{"compound": "BiGaO3", "space_group": "P21/c", "system": "Zn substituting for Ga, 1 in 8", "method": "r2SCAN+D3(BJ)", "net μ_spin per cell [μB]": 1, "maximum atom-resolved spin moment [μB]": 0.202}